r2SCAN on HSE06 geometries run on wurtzite gallium nitride (P63mc, #186), B–Mn complex (B_Ga–Mn_Ga), charge 0, spin 2, about C1 symmetry, nucleus: Mn with 4 N at 1.98 to 2.00 Å, part of the defect and with the most spin (remark: transition-metal guests' couplings missed their lab check; the orbital term is left out, and may be large) finished: ⁵⁵Mn isotropic hyperfine coupling constant = -68.2 MHz, dipolar part T of the ⁵⁵Mn hyperfine interaction (A∥ = a_iso + 2T) = 16.0 MHz
DD-r2SCAN run on m-hafnium oxide, F–In complex (F_O–In_Hf), oxygen site having 3 hafnium neighbours, mean distance 2.08 Å, excess of spin-up over spin-down worth 1 μB at charge +1 and 0 μB at charge 0 (remark: from an extrapolated curve; such values missed their lab check) finished: ΔE_rel at q = +1, initial geometry q = 0 = 1.14 eV, Huang–Rhys factor on the q = +1 potential energy surface, starting from the q = 0 structure = 35
RPBE//rev-vdW-DF2 run on dissociation of adsorbed HCOOH into adsorbed HCOO and H on the Ir(111) surface precovered with 1.9 MeCp ligands per nm², periodic surface cell of 1.61 square nanometres (remark: the reactant is unbound in this method, so this means little) finished: reaction barrier measured from the adsorbed reactant = 0.12 eV
HSE06 ΔSCF on r2SCAN+rVV10 geometries run on α-cristobalite SiO2(101) with 4.9 single silanols per nm², surface O atom (bonded to Si, and to Sb of the adsorbate; 0.4 Å below the adsorbate-free surface's top heavy atom) beside the adsorbed product of the step O-SbCl2* + Se(SiMe3)2 → O-SbCl(Se(SiMe3))* + SiMe3Cl (earlier: SbCl3 binds at O-H and loses Cl as HCl), coverage 0.61 per nm² (remark: its lab check passed, but had no case like this; the product may have lower forms; less sure, as electrons probably drifted into a level that the hole pulls down) finished: O 1s binding energy (referenced to the vacuum level of the adsorbate-free surface, calibrated to one measured line) = 536.75 eV, O 1s binding energy shift relative to the substrate peak = -1.20 eV
harmonic transition-state theory on r2SCAN+rVV10//rev-vdW-DF2 run on the reaction CH3OH* → CH3O* + H* on Ru(0001) precovered with 1.3 (Cp) per nm², 1.59 nm² cell (remark: the same calculation in rev-vdW-DF2 missed its lab check on clean surfaces' barriers; any barrier to entering the layer is left out) finished: log10(reaction probability per collision from the gas) at 300 °C, site blocking by the layer ignored = -0.6
DFT-r2SCAN run on non-crystalline In–Ga–Zn oxide with [In]:[Ga]:[Zn] = 1:2:1, O atom (bonded to 2 Ga and 1 Zn; 2.82 Å from the defect) at an O vacancy holding one H (charge +1; as H on metal; the missing O was bonded to 1 In, 1 Ga and 1 Zn; nearest metals Ga at 1.8 Å, Zn at 2.3 Å, In at 2.6 Å, Ga at 3.2 Å and Zn at 3.3 Å) (remark: such values missed their lab check; a learned potential made the glass; the sign means little, as η is near 1) finished: electric quadrupole coupling constant C_Q of the O-17 nucleus = -3.98 MHz, asymmetry parameter η of the electric field gradient tensor = 0.95
one-shot HSE06 on r2SCAN+rVV10 orbitals and geometries run on 6-cation-layer rutile (P42/mnm) TiO2(110) slab in vacuum, 2×1 supercell, non-passivated, 2 Nd_Ti and 1 V_O in each 38 Å² cell, dopants placed in the outermost cation layer (remark: not checked against measurements; one-shot gaps come out too wide in this compound; the k-mesh can miss a band edge; 4f levels left out) finished: electron affinity Eea of the film face nearer the dopant atoms = 4.46 eV, electron affinity of the far surface = 4.38 eV, theoretical electronic band gap (counting any surface states) = 3.89 eV
RPBE//r2SCAN+rVV10 run on rhodium (111) surface, bare before adsorption, with 8.0 × 10¹⁴ I atoms/cm² adsorbed, removal of one surface atom as RhI(g), in-plane supercell area: 0.75 nm2 (remark: not checked against measurements; an upper bound; r2SCAN+rVV10's magnetism here may be an artefact) finished: lowest removal energy found among the sites, with any ligands supplied by the surface = 3.07 eV
r2SCAN-D4/SMD//B3LYP-D4 with no outer waters and a literature proton hydration energy run on acid dissociation [Co(C6H5O7)(H2O)3] ⇌ [Co(C6H4O7)(H2O)3]⁻ + H⁺ in water, ligand, in any protonation state: citrate (remark: the same calculation in ωB97M-V/SMD missed its lab check; the method's mean absolute error on like measurements is 4.0 log units) finished: −log Ka at 25 °C = 7.1
DFT-r2SCAN run on zinc-blende gallium arsenide (F-43m, #216), Re-on-Ga substitution (Re_Ga), most stable geometry for each charge state finished: V_rel (q = +1, EF = VBM) = 1.9 Å3, relaxation volume ΔV_rel of the +1 charge state, Fermi energy at the conduction band edge = 19.6 Å3, biaxial strain coefficient of the formation energy ((001) plane, tensile strain positive) in charge state +1, Fermi energy at the valence-band maximum = -10 meV/%, linear coefficient of E_f(ε) for uniaxial stress in the [110] direction, ε > 0 in tension, charge state +1, εF at the VBM = -5 meV/%
RPBE//rev-vdW-DF2 run on bond-breaking step CH3CH(CH3)OH* → CH3CH(CH3)O* + hydrogen adatom on molybdenum (110) with a preadsorbed CH2CHCH2 density of 2.7 nm⁻², periodic surface cell of 1.12 square nanometres (remark: the barrier may be too high, as the path starts above the reactants' lowest state; the reactant is unbound in this method, so this means little) finished: reaction barrier measured from the adsorbed reactant = 0.69 eV